Formula & Space group & Theory & Result \\
\hline
C$_9$H$_{10}$N$_2$O$_4$ & P$\bar{1}$, #2 & r2SCAN+rVV10 & m$_h$* at 2° from [11$\bar{1}$] 3.4 m_e; effective hole mass along a direction 14° from the a axis 17 m_e \\
Rb$_3$P$_2$Br$_9$ & P$\bar{3}$m1, #164 & r2SCAN+rVV10 & hole effective mass in the ab plane 2.2 m_e; hole effective mass along c 0.39 m_e \\
MnCrAsO$_6$ & P4$_2$nm, #102 & r2SCAN+U & hole effective mass in the ab plane 3.4 m_e; hole effective mass along c 16 m_e \\
CaTiF5 & P21/c & r2SCAN+U & hole effective mass along c 7.0 m_e \\
RaPd$_2$S$_4$ & P2$_1$/m, #11 & r²SCAN & effective mass of holes at 20° to the ab-plane normal 1.4 m_e; hole effective mass along [010] 2.8 m_e; effective hole mass along a direction 20° from the a axis 3.2 m_e \\
RbAcF4 & P4/mmm & r²SCAN & hole effective mass in the ab plane 3.1 m_e \\
CsAgTe & P-6m2 & r2SCAN+rVV10 & hole effective mass in the ab plane 0.28 m_e; hole effective mass along c 6.6 m_e \\
RbInCrCl$_6$ & C2, #5 & r2SCAN+U+rVV10 & hole eff. mass (a direction) 23 m_e \\
C$_8$H$_4$N$_2$O$_2$ & P2$_1$/c, #14 & r2SCAN+rVV10 & hole effective mass along [010] 1.1 m_e; m$_h$* at 27° from [101] 2.2 m_e; hole effective mass along [10$\bar{1}$] 9.1 m_e \\
AgCuCdCl4 & Imma & r²SCAN & hole eff. mass (a direction) 1.8 m_e; hole effective mass along [010] 7.1 m_e \\
RbKOsCl6 & P312 & r2SCAN+rVV10 & hole effective mass in the ab plane 21 m_e \\
Sr4PSe2Cl & I4/mmm & r2SCAN+rVV10 & hole effective mass in the ab plane 0.57 m_e; hole effective mass along c 1.4 m_e \\
CaZn$_2$(AsO$_4$)$_2$ & P$\bar{1}$, #2 & r²SCAN & m$_h$* at 16° from [011] 5.2 m_e; m$_h$* at 15° from [101] 10 m_e; m$_h$* at 20° from [110] 22 m_e \\
EuMnI$_4$ & P2/m, #10 & r2SCAN+U+rVV10 & hole effective mass along [010] 5.1 m_e \\
SrAl2Si2O8 & C2/c & r²SCAN & effective hole mass along a direction 29° from the a axis 6.7 m_e; effective mass of holes at 29° to the ab-plane normal 21 m_e; hole effective mass along [010] 26 m_e \\
Gd$_2$W$_2$O$_9$ & P2$_1$/c, #14 & r²SCAN & m$_h$* at 11° from [10$\bar{1}$] 1.8 m_e; m$_h$* (21° from a*) 7.3 m_e \\